First-principles data

Compound & Space group & System & Method & Remark & Result & experiment \\
\hline
trigonal intermetallic Hf2CoCu3Al2 & P3m1 & neutral Hf monovacancy (V_Hf) (8-fold site), 32 atoms/cell & r2SCAN+SOC & - & DOS within ~0.4 eV of E_F 0.507 states/eV per atom & - \\
cubic intermetallic MgPt6Pd & Fm-3m & neutral interstitial H atom (H_i), 32-atom supercell, referenced to the pure elements & rev-vdW-DF2 & doubtful: it includes the strain energy of another functional's geometry & formation enthalpy 0.65 eV & - \\
tetragonal ordered In0.5Ga0.5As(110) surface & I-42d & 6.2 Å thick film & HSE06 & - & calculated minimum direct energy gap 1.347 eV & bulk In0.5Ga0.5As (alloy, F-43m): band gap = 0.81 eV \\
Na2AgSbCl6 & R3 & Mn substituting for Ag, 1 in 4 & r²SCAN & - & lattice parameter a 6.911 Å; c 18.64 Å; mean dopant-site bond length (CN = 6) 2.543 Å; ΔV/V (per-atom volumes) -0.353 % & - \\
Cu4NiSi2S7 & P1 & Ag substituting for Cu (site 2 of 2), 1 in 8 & PBEsol & - & lattice parameter a 5.234 Å; lattice constant b 6.310 Å; c 8.095 Å; mean dopant-site bond length (CN = 4) 2.446 Å; ΔV/V (per-atom volumes) 1.980 % & - \\
trigonal Hf3CrAl2C2 (hafnium chromium aluminum carbide) & P3m1 & N on the C site (N_C) (next to 3 Cr and 3 Hf), 1 in every 8 substituted & PBEsol & - & DOS within ~0.4 eV of E_F 0.485 states/eV per atom; electron spin polarization in an energy window around E_F 0.08 %; net spin magnetisation per cell 0.203 Bohr magnetons; maximum site-projected spin moment 0.051 Bohr magnetons & - \\
rhombohedral intermetallic WCo(10-10) surface & R-3m & 5.4 Å thick film & r²SCAN & - & work function Φ 4.55 eV & - \\
tetragonal HfNi2Si2 (hafnium nickel silicide) & I4/mmm & Ga on the Ni site (Ga_Ni), 1 in every 10 substituted & PBEsol & - & substitution energy E_sub 1.54 eV & - \\
tetragonal intermetallic Ta4Al5 & I4/mmm & - & r2SCAN-L & doubtful: it includes the strain energy of another functional's geometry & formation energy per atom -0.27 eV per atom & - \\
Na6OTe2 & P-3m1 & (10-10) surface, 17.6 Å film & HSE06 & - & surface energy 0.38 J/m2 & - \\
orthorhombic intermetallic PtAuGa2 & Pmc2_1 & - & HSE06 & doubtful: it includes the strain energy of another functional's geometry & formation energy per atom -0.54 eV per atom & - \\
rhombohedral intermetallic Ni2Cu4Al(11-20) surface & R3m & 3.8 Å thick film & r²SCAN & - & surface energy 1.84 J/m2 & - \\
trigonal Fe5Si (iron silicide) & P-3m1 & (10-10) slab, 10.2 Å thick film & MACE-MPA-0 (machine-learned potential) & - & surface energy 2.59 J/m2 & - \\
tetragonal intermetallic HfZrMoZn(110) surface & P4mm & 4.8 Å thick film & HSE12+SOC & doubtful: it includes the strain energy of another functional's geometry & surface energy 2.00 J/m2 & - \\
tetragonal intermetallic TiNbMoAl & P4mm & - & PET-OMat-S (machine-learned potential) & - & C44 67.82 GPa; ν (Hill average) 0.307; polycrystalline P-wave velocity 5.968 km s⁻¹; S-wave velocity of the polycrystalline material 3.147 km s⁻¹; Debye temperature from elastic constants 410.4 K & - \\
tetragonal intermetallic TaPd8 & I4/mmm & - & HSE06 & - & DOS within ~0.2 eV of E_F 0.397 states/eV per atom & - \\